First-principles data

With HSE06, we obtain for tungsten iron silicide (W₂Fe₃Si) (space group #194) (remark: doubtful: it includes the strain energy of another functional's geometry) a formation energy per atom of -0.02 eV per atom.
With HSE06, we obtain for platinum phosphide (Pt₅P₂) (space group #15) (remark: doubtful: it includes the strain energy of another functional's geometry) a formation energy per atom of -0.54 eV per atom.
With GGA-PBEsol, we obtain for Fr₂NiH₃F (space group #42) a formation energy per atom of -0.70 eV per atom.
Calculations on scandium uranium cobalt germanide (ScU₃Co₆Ge₂) (space group #156) with r²SCAN (remark: doubtful) yield a formation energy per atom of -0.31 eV per atom.
Calculations on lanthanum tungsten oxide (La₂W₂O₉) (space group #2) with r2SCAN+rVV10 (remark: doubtful: it includes the strain energy of another functional's geometry) yield a formation energy per atom of -3.08 eV per atom. Measurements on it find a formation enthalpy of -3707 kJ/mol.
Calculations on the La-Zn-In compound La₆ZnIn (space group #139) with SevenNet-l3i5 (machine-learned potential) (remark: doubtful: it relaxed to a cell whose proportions differ from the given one's by over 8%) yield a formation energy per atom of -0.20 eV per atom.
Calculations on Zr4CoNi3Ge4 (space group I-42m) with GGA-PBEsol yield a formation energy per atom of -0.80 eV per atom.
With r²SCAN, we obtain for lithium strontium arsenide (LiSrAs) (space group #62) a formation energy per atom of -1.20 eV per atom.
Calculations on the Sr-Pd-Zn compound SrPdZn (space group #62) with r²SCAN yield a formation energy per atom of -0.57 eV per atom.
Calculations on the Fe-Rh-Cu compound Fe₂Rh₃Cu (space group #164) with HSE06 (remark: doubtful: it includes the strain energy of another functional's geometry) yield a formation energy per atom of -0.38 eV per atom.
Calculations on barium magnesium copper arsenide (BaMgCuAs₂) (space group #119) with GGA-PBEsol yield a formation energy per atom of -0.68 eV per atom.
Calculations on V3Te (space group Pm-3n) with RPA@r2SCAN yield a formation energy per atom of -0.20 eV per atom.